First-principles data

With PBEsol, we obtain for Lu substituting for Y (next to 3 As, 2 Bi and 1 Se) in Y4BiAs2Se (P2/m) (1 in 16) a density of states within about 0.4 eV of the Fermi energy of 0.271 states/eV per atom. Calculations on Fe5Ag4Ni (Pmmm, #47) with PBEsol yield a ΔEf of 0.37 eV per atom. With PBEsol, we obtain for Cu2SnTe3 (Cm) a density of states within about 0.4 eV of the Fermi energy of 0.236 states/eV per atom. With HSE06, we obtain for Ti6CSb2(111) surface (Fm-3m, #225) (4.8 Å film) (remark: doubtful) a calculated energy gap of 0.28 eV. Calculations on a v_Ni^{0} center in Ca2NiC2 (P-3m1, #164) (30-atom cell) with TASK yield a density of states within about 0.4 eV of the Fermi energy of 0.388 states/eV per atom. With PBEsol, we obtain for Mg6LaCu2 (P4/mmm) an elastic stiffness coefficient c44 of 30.76 GPa and a VRH Poisson's ratio of 0.329. With r2SCAN, we obtain for an Ir_Co center in Sr2CoTaO6 (Fm-3m, #225) (1 in 4) a total spin moment per cell of 12 μ_B and a maximum atom-resolved spin moment of 3.020 μ_B. With r2SCAN-L, we obtain for PdNb2Te6 (C2/m, #12) (remark: doubtful: it includes the strain energy of another functional's geometry) a ΔEf of -0.45 eV per atom. With TM, we obtain for RhPtNi2Ge2 (P4mm, #99) (remark: doubtful: it includes the strain energy of another functional's geometry) a ΔEf of -0.49 eV per atom. With PET-MAD-S 1.6 (machine-learned potential), we obtain for Ba3Sr3Bi2SbCl3 (Cm, #8) a S-wave velocity of the polycrystalline material of 1.584 km/s and a θD from the mean sound velocity of 155.5 K. Calculations on the (110) surface of Ge2C (I41/amd) (11.0 Å film) with rMS-RPBEl yield a density of states within about 0.2 eV of the Fermi energy of 0.260 states/eV per atom. With SevenNet-l3i5 (machine-learned potential), we obtain for a neutral Nb vacancy in Rb3NbSe3Te (R3m) (32-atom cell, from the pure elements) a formation enthalpy of 3.14 eV.